DFT results

formula; space group; case; theory; remark; result
La2Ti3O9; C2/m; O vacancy, site 2c at 0 0 0.5; r2SCAN with HSE06 band edges; "further charges may be stable; The perfect crystal gains by a distortion that a defect or a carrier set off in another calculation, so it is probably unstable at 0 K, and these numbers are for the undistorted form"; "transition level above valence band (+2/+1) 3.55 eV; transition level below conduction band (+2/+1) 0.00 eV; transition level above valence band (+1/0) 3.56 eV; transition level below conduction band (+1/0) 0.00 eV"
GdAlO3; #74; (001) surface plane, outermost layer a half layer of O, subsurface O, from the bulk band edges; DFT-HSE06; -; ionization energy 7.92 eV
CsV2OS2; #123; (101) surface plane, outermost layer a half layer of VO, subsurface S; DFT-r2SCAN; -; surface energy 0.78 J/m²
Ir3Ge; #140; (101) surface plane, outermost layer Ir, subsurface IrGe; DFT-r2SCAN; -; surface energy 2.11 J/m²
NaAlI4; #62; (010) surface plane, outermost layer a half layer of I, subsurface NaAlI2, from the bulk band edges; DFT-HSE06; -; ionization energy 7.24 eV
Dy2ZnS4; #62; Li-for-Zn substitution; DD-RSH-CAM; "further charges may be stable; 4f levels left out"; "transition level above valence band (+1/-1) 0.56 eV; transition level below conduction band (+1/-1) 3.29 eV"
α-ZrSb2; -; (100) surface plane, outermost layer Sb, subsurface Zr; DFT-r2SCAN; -; work function 4.25 eV
Sr4Sn3O10; #139; (100) surface plane, outermost layer Sr4Sn3O10, subsurface Sr4Sn3O10; DFT-r2SCAN; -; "filled surface states above valence top 0.35 eV; empty surface states below conduction bottom 0.82 eV; tensile surface stress averaged over directions 1.6 N/m"
YMgInTe3; Cmcm; (130) surface, ending in Mg over In, from the bulk band edges; DFT-HSE06; -; ionization energy 4.69 eV
HfSiO4; I41/amd; Al on Si's site next to P on Si's site; DFT-r2SCAN; -; "binding energy (positive if they attract) (Al_Si(0) + P_Si(+1) → Al_Si–P_Si(+1)) 0.03 eV; binding energy (positive if they attract) (Al_Si(-1) + P_Si(+1) → Al_Si–P_Si(0)) 0.28 eV"
ZrO2; #14; Ni diffusing interstitially, monoclinic, q=0; DFT-r2SCAN; -; "migration barrier (within the (1 0 0) plane) 1.69 eV; upper bound on the migration barrier (in all three dimensions) 2.91 eV"
Mg5Se4S; #71; (001) surface plane, outermost layer a half layer of MgSe, subsurface Se, from the bulk band edges; DFT-HSE06; -; ionization energy 5.59 eV
powellite (CaMoO4); -; (112) surface plane, outermost layer O, subsurface O; DFT-r2SCAN; -; surface energy 0.63 J/m²
Hf2Pd2InBi; #122; (001) surface plane, outermost layer 2 Pd, subsurface Hf2InBi, from the bulk band edges; DFT-HSE06; -; ionization energy 4.13 eV
MgBeSn2As4; I-4; -; r2SCAN+rVV10; -; computed band gap 0.92 eV
m-HfO2; -; W-for-Hf substitution next to a Sc-for-Hf substitution; DFT-HSE06; -; "net spin moment (charge +2) 1 μB; net spin moment (charge +1) 0 μB; net spin moment (charge 0) 1 μB; net spin moment (charge -1) 2 μB; net spin moment (charge -2) 3 μB"